DFT results

crystal  space group  theory  remark  electron mean free path at 295 K, as ρλ over the phonon-limited resistivity (along a) [nm]  electron mean free path at 295 K, as ρλ over the phonon-limited resistivity (along b) [nm]  electron mean free path at 295 K, as ρλ over the phonon-limited resistivity (along c) [nm]  current-weighted electron mean free path at 295 K (along a) [nm]  current-weighted electron mean free path at 295 K (along b) [nm]  current-weighted electron mean free path at 295 K (along c) [nm]
BePd₃  Cmcm  PBEsol + Boltzmann transport  the same calculation in r2SCAN missed its lab check  21.5  17.9  15.7  23.3  19.1  16.9